Computed values

r²SCAN run on Ba7Pd(BO3)6 (No. 148), at 600 K finished: median free path (heat carriers) = 8.7 nm, median speed (heat carriers) = 2.0 km/s, median lifetime (heat carriers) = 4.1 ps